Compound; Theory; Remark; Downhill hop rate across the step edge, per path, 25 °C [s⁻¹]; Downhill hop rate across the step edge, per path, 100 °C [s⁻¹]; Downhill hop rate across the step edge, per path, 250 °C [s⁻¹]; Downhill hop rate across the step edge, per path, 400 °C [s⁻¹]
a single Al adatom at an A step (with a square microfacet), with Ti in every second site of its edge, of Al(111); transition-state theory on r2SCAN+rVV10 with PBEsol's prefactor; "this method missed its lab check on barriers; probably depends on the cell's size; the slab's magnetism may be an artefact; the added element's arrangement is assumed"; 230000; 7e+06; 3.3e+08; 2.9e+09
single Mn adatom at an A step (with a square microfacet) of Pd(111); transition-state theory on PBEsol; the same calculation in r2SCAN+rVV10 missed its lab check on barriers; 300; 29000; 5.3e+06; 9.5e+07
single Bi adatom at an A step (with a square microfacet) of Pt(111); transition-state theory on r2SCAN+rVV10 with PBEsol's prefactor; "this method missed its lab check on barriers; the slab's magnetism may be an artefact"; 430; 36000; 5.4e+06; 8.8e+07
single Pd adatom at an A step (with a square microfacet) of Os(0001); transition-state theory on PBEsol with r2SCAN+rVV10's prefactor; the same calculation in r2SCAN+rVV10 missed its lab check on barriers; 690; 55000; 8.2e+06; 1.3e+08
a single Fe adatom at an A step (with a square microfacet) of Rh(111); transition-state theory on r2SCAN+rVV10 with PBEsol's prefactor; "this method missed its lab check on barriers; the slab's magnetism may be an artefact"; 1200; 92000; 1.3e+07; 2e+08